Calculations on InSbS3 (space group R3m) with HSE06@PBE yield a calculated smallest direct gap of 1.166 eV.

Calculations on MoRu2Co3 (space group P3m1) with PBEsol yield a volume of 12.2 Å³/atom.

With PBE+D3, we obtain for BiInGa2O6 (space group R-3, #148) (ordered, space group R-3, 100% unlike pairs) a volume of 12.4 Å³/atom.

With rev-vdW-DF2, we obtain for Sn2CdO3 (space group P4/nmm, #129) a density of states within about 0.4 eV of the Fermi level of 0.190 states/eV per atom.

With PBE, we obtain for Ge7C (space group P3m1, #156) a lowest optical phonon at the zone centre (negative if imaginary) of 51.03 cm⁻¹.

With MACE-MPA-0 (machine-learned potential), we obtain for GeSi2O6 (space group C2, #5) a volume of 13.6 Å³/atom.

With r2SCAN, we obtain for B2NAs (space group P-4m2, #115) (-0.5% (110) biaxial strain) a lattice constant a of 2.987 Å, a lattice constant c of 4.258 Å, a density of 4.831 g/cm³, a mean distance to the nearest neighbour of 1.779 Å, a shortest distance from As to its first shell of neighbours of 1.971 Å and a longest distance from As to its first shell of neighbours of 1.971 Å.

Calculations on AlBN2 (space group P-4m2) with PBE (remark: doubtful) yield a hole mass (harmonic mean over directions) of 0.719 m_e.

Calculations on AuCuSn2 (space group P-3m1, #164) with PBEsol yield a formation energy of -0.16 eV/atom.

Calculations on Sc3Ti2N3O4 (space group I-4m2, #119) with PBEsol yield a mean electron effective mass of 0.65 m_e.

Calculations on Ni3Cu3Sn2 (space group Pmm2, #25) (-1% (001) biaxial strain) with TPSS yield a density of states within about 0.2 eV of the Fermi level of 0.536 states/eV per atom.

With PET-OMAD-S (machine-learned potential), we obtain for Hg2TeS (space group P4/mmm, #123) (at a pressure of 1 GPa) a volume of 23.6 Å³/atom.

With PET-OMAD-S+D3(BJ) (machine-learned potential), we obtain for WMoS2Se2 (space group P-6m2) (-1% biaxial strain in the (0001) plane) an energy relative to the unstrained cell of 3.060 meV/atom and a mean in-plane stress, positive in tension of -2.860 GPa.

With PET-MAD-S 1.6 (machine-learned potential), we obtain for 2H-Si a lowest optical phonon at the zone centre (negative if imaginary) of 118.9 cm⁻¹.

With PBEsol, we obtain for Sn2CGe (space group Pmn21, #31) a density of states within about 0.2 eV of the Fermi level of 0.093 states/eV per atom.

Calculations on InAl2Sb3 (space group P3m1) (on the lattice of InGa2Sb3) with LDA yield a calculated band gap of 0.34 eV.